Calculated properties

[harmonic transition-state theory on rev-vdW-DF2] *HCOOH → *CHOH + *O on Mo(110) predosed with chlorine to 5.3 atoms nm⁻², supercell area of 1.12 nm² (remark: this method missed its lab check on clean surfaces' barriers; the barrier may be too high, as the path starts above the reactants' lowest state; the layer rearranges into a higher form than its reference, and a lower one may exist; any barrier to entering the layer is left out): log10 of the reaction probability per collision from the gas (300 °C, if the layer doesn't block it) = 0.0
[harmonic transition-state theory on optB88-vdW//rev-vdW-DF2] the reaction N2H4* → NH2NH* + H* on Ru(0001) precovered with 11.8 O per nm², 1.02 nm² cell (remark: the same calculation in rev-vdW-DF2 missed its lab check on clean surfaces' barriers; any barrier to entering the layer is left out): log10 of the reaction probability per collision from the gas (300 °C, if the layer doesn't block it) = -3.1
[harmonic transition-state theory on RPBE//rev-vdW-DF2] dissociation of adsorbed Co(CO)3(NO) into adsorbed Co(CO)2(NO) and CO on the Si-terminated CoSi2(111) surface (remark: the saddle is mainly another motion than the bond's breaking; a reactant or product has no intact minimum): log10 of the reaction probability per collision from the gas (300 °C) = -14.8
[harmonic transition-state theory on r2SCAN+rVV10//rev-vdW-DF2] the reaction Al(CH3)3* → Al(CH3)2* + CH3* on Al-terminated θ-CuAl2(001) precovered with 2.2 hfac per nm², 1.83 nm² cell, hfac: hexafluoroacetylacetonate (remark: the same calculation in rev-vdW-DF2 missed its lab check on clean surfaces' barriers; the surface itself rearranges; counts from the reactant's rearranged layer; the search may have missed a lower arrangement of the layer; may be too fast, as any rise to the separated fragments isn't counted): log10 of the reaction probability per collision from the gas (300 °C, if the layer doesn't block it) = -5.5
[harmonic transition-state theory on optB88-vdW//rev-vdW-DF2] reaction N2H4* → 2 NH2* on Ir(111) precovered with 1.2 (MeCp) per nm², supercell area of 1.61 nm² (remark: the same calculation in rev-vdW-DF2 missed its lab check on clean surfaces' barriers; any barrier to entering the layer is left out): log10 of the reaction probability per collision from the gas (300 °C, if the layer doesn't block it) = 0.0
[harmonic transition-state theory on optB88-vdW//rev-vdW-DF2] reaction Ti(N(CH3)2)4* → Ti(CH3NCH2)(N(CH3)2)3* + H* on Si-terminated C54-TiSi2(111) precovered with 17.6 Ti per nm², supercell area of 1.82 nm² (remark: the same calculation in rev-vdW-DF2 missed its lab check on clean surfaces' barriers; the barrier may be too high, as the path starts above the reactants' lowest state; the program warned about an electronic state; may be too fast, as any rise to the separated fragments isn't counted): log10 of the reaction probability per collision from the gas (300 °C) = 0.0
[harmonic transition-state theory on r2SCAN+rVV10//rev-vdW-DF2] the reaction Rh(acac)3* → Rh(CH3C(O)CHC(CH2)O)(acac)2* + H* on Rh(111) precovered with 23.5 B per nm², 1.57 nm² cell, acac: acetylacetonate (remark: the same calculation in rev-vdW-DF2 missed its lab check on clean surfaces' barriers; the layer has a lower arrangement that the search missed; the surface itself rearranges; the search may have missed a lower arrangement of the layer; the slab's lower magnetic state isn't used): log10 of the reaction probability per collision from the gas (300 °C) = -0.9
[harmonic transition-state theory on r2SCAN+rVV10//rev-vdW-DF2] the reaction SiClI3* → SiI3* + Cl* on Si-terminated PtSi(011) (axes b < a < c) (remark: the same calculation in rev-vdW-DF2 missed its lab check on barriers; the path may rise further; it probably has a faster way to split; only an estimate, as no saddle converged): log10 of the reaction probability per collision from the gas (300 °C) = 0.0
[harmonic transition-state theory on RPBE//rev-vdW-DF2] reaction Al(CH3)2Cl* → Al(CH3)2* + Cl* on Al-terminated γ-TiAl(110) precovered with 8.8 Cl per nm², supercell area of 1.37 nm² (remark: the barrier may be far too high, as the path may not begin at the reactant's lowest pose; the surface itself rearranges; counts from the reactant's rearranged layer; the search may have missed a lower arrangement of the layer; may include a further rebuilding of the surface; the layer is metastable; getting through the layer probably has a higher barrier; may be too fast, as any rise to the separated fragments isn't counted): log10 of the reaction probability per collision from the gas (300 °C, if the layer doesn't block it) = -31.9
[harmonic transition-state theory on optB88-vdW//rev-vdW-DF2] decomposition of SiH3Cl* to SiH3* + Cl* over silicon-terminated tetragonal MoSi2(112) with preadsorbed oxygen (12.1 atoms/nm²), supercell area of 1.24 nm² (remark: the same calculation in rev-vdW-DF2 missed its lab check on clean surfaces' barriers; the layer has a lower arrangement that the search missed; the surface itself rearranges; may include a further rebuilding of the surface): log10 of the reaction probability per collision from the gas (300 °C, if the layer doesn't block it) = -8.7
[harmonic transition-state theory on r2SCAN+rVV10//rev-vdW-DF2] *AlFI2 → *AlI2 + *F on the Al/Co-terminated CoAl(110) facet (remark: the same calculation in rev-vdW-DF2 missed its lab check on barriers; the energy of spin polarization is rev-vdW-DF2's; the barrier may be too low, as DFT didn't follow the whole path; the slab's lower magnetic state isn't used): log10 of the reaction probability per collision from the gas (300 °C) = 0.0
[harmonic transition-state theory on rev-vdW-DF2] reaction NbCp(CO)4* → Nb(cyclo[CCHCHCHCH])(CO)4* + H* on Si-terminated NbSi2(10-12) precovered with 15.6 Nb per nm², supercell area of 2.05 nm² (remark: this method missed its lab check on clean surfaces' barriers; the barrier may be too high, as the path starts above the reactants' lowest state; may be too fast, as any rise to the separated fragments isn't counted): log10 of the reaction probability per collision from the gas (300 °C) = 0.0
[harmonic transition-state theory on r2SCAN+rVV10//rev-vdW-DF2] reaction Ni(acac)2* → Ni(CH3C(O)CC(CH3)O)(acac)* + H* on Al/Ni-terminated NiAl(110) precovered with 21.9 Ni per nm², 1.64 nm² cell, acac: acetylacetonate (remark: the same calculation in rev-vdW-DF2 missed its lab check on clean surfaces' barriers; the surface itself rearranges; may include the slab's own magnetism; the program warned about an electronic state; may be too fast, as any rise to the separated fragments isn't counted): log10 of the reaction probability per collision from the gas (300 °C) = 0.0
[harmonic transition-state theory on rev-vdW-DF2] reaction O2* → 2 O* on Al-terminated RuAl(100) precovered with 16.7 O per nm², supercell area of 1.07 nm² (remark: this method missed its lab check on clean surfaces' barriers; the layer has a lower arrangement that the search missed; the barrier may be too high, as the path starts above the reactants' lowest state; the surface itself rearranges; counts from the reactant's rearranged layer; the top may be too high, as its layer is in a higher form than the reactant's; any barrier to entering the layer is left out; no saddle was found on the path): log10 of the reaction probability per collision from the gas (300 °C, if the layer doesn't block it) = 0.0